First-principles data

potassium sulfide K2S2 in P-62m | r2SCAN+rVV10 | NN S–S separation: 2.12 Å | shortest K–S bond length: 3.12 Å
Ca2MgSn2 intermetallic in P4/mbm | r2SCAN meta-GGA | NN Sn–Sn separation: 2.92 Å | shortest Mg–Sn bond length: 3.01 Å | shortest Ca–Sn bond length: 3.23 Å
C2H8Cl2MnN4O2 in Iba2 | r2SCAN+rVV10 | shortest N–H bond length: 1.01 Å | shortest C–O bond length: 1.26 Å | shortest Mn–O bond length: 2.09 Å | shortest H–Cl bond length: 2.36 Å
cesium potassium rhodium iodide Cs2KRhI6 in Fm-3m | r2SCAN+rVV10 | shortest Rh–I bond length: 2.68 Å | shortest K–I bond length: 3.26 Å | shortest Cs–I bond length: 4.21 Å
Ca2NbIr3 intermetallic in P63/mmc | r2SCAN meta-GGA | shortest Nb–Ir bond length: 2.64 Å | NN Ca–Ca separation: 2.92 Å
FLaTe in P4/nmm | r2SCAN meta-GGA | shortest La–F bond length: 2.63 Å | shortest La–Te bond length: 3.28 Å
FrHS in I4/m | r2SCAN+rVV10 | shortest H–S bond length: 1.35 Å | shortest Fr–S bond length: 3.70 Å
Ti2Ni-type CoHf2 | r2SCAN meta-GGA | shortest Hf–Co bond length: 2.62 Å
scandium oxide Sc2O3 in R-3 | r2SCAN meta-GGA | shortest Sc–O bond length: 2.04 Å
CaMgAg4 intermetallic in C2/m | r2SCAN meta-GGA | NN Ag–Ag separation: 2.83 Å | shortest Mg–Ag bond length: 2.85 Å | shortest Ca–Ag bond length: 3.06 Å
strontium copper tungsten oxide Sr2CuWO6 in I4/mmm | r2SCAN meta-GGA | shortest Cu–O bond length: 1.91 Å | shortest W–O bond length: 1.91 Å | shortest Sr–O bond length: 2.78 Å
calcium iridium oxide CaIr2O6 in Pnma | r2SCAN meta-GGA | shortest Ir–O bond length: 1.93 Å | shortest Ca–O bond length: 2.36 Å
lithium uranium vanadium selenide Li2UV2Se6 in C2/m | r2SCAN meta-GGA | shortest V–Se bond length: 2.58 Å | shortest Li–Se bond length: 2.72 Å | shortest U–Se bond length: 2.75 Å
BaAm(PO4)2 in C2/c | r2SCAN meta-GGA | shortest P–O bond length: 1.53 Å | shortest Am–O bond length: 2.31 Å | shortest Ba–O bond length: 2.78 Å
Ca2RhZn3 intermetallic in R-3m | r2SCAN meta-GGA | NN Zn–Zn separation: 2.69 Å | shortest Rh–Zn bond length: 2.71 Å | shortest Ca–Zn bond length: 3.15 Å
Zr6AgAl in I4/mmm | r2SCAN meta-GGA | shortest Zr–Ag bond length: 3.01 Å | shortest Zr–Al bond length: 3.01 Å | NN Zr–Zr separation: 3.18 Å
Rb3AgNp2S6 in C2/m | r2SCAN+rVV10 | shortest Np–S bond length: 2.71 Å | shortest Ag–S bond length: 2.83 Å | shortest Rb–S bond length: 3.23 Å
C11H19Cl2FeN2PS in P-1 | r2SCAN+rVV10 | shortest N–H bond length: 1.03 Å | shortest H–C bond length: 1.08 Å | shortest N–C bond length: 1.34 Å | shortest N–P bond length: 1.68 Å | shortest P–S bond length: 2.00 Å | shortest N–Fe bond length: 2.10 Å
hafnium rhenium silicide Hf9Re4Si in P63/mmc | r2SCAN meta-GGA | shortest Hf–Si bond length: 2.69 Å | NN Re–Re separation: 2.69 Å | shortest Hf–Re bond length: 2.87 Å
chromium sulfide Cr3S4 in P63/m | r2SCAN meta-GGA | shortest Cr–S bond length: 2.36 Å
rubidium lithium vanadium chloride Rb2LiVCl6 in C2/m | r2SCAN+U+rVV10 | shortest V–Cl bond length: 2.39 Å | shortest Li–Cl bond length: 2.49 Å | shortest Rb–Cl bond length: 3.46 Å
sodium niobium chloride NaNb3Cl8 in R-3m | r2SCAN meta-GGA | shortest Nb–Cl bond length: 2.45 Å | shortest Na–Cl bond length: 2.77 Å
Hf3NbZn12 in P4/mmm | r2SCAN meta-GGA | shortest Nb–Zn bond length: 2.76 Å | NN Zn–Zn separation: 2.76 Å | shortest Hf–Zn bond length: 2.80 Å
C10H18N4O2 in P21212 | r2SCAN+rVV10 | shortest H–N bond length: 1.02 Å | shortest C–H bond length: 1.09 Å | shortest C–O bond length: 1.23 Å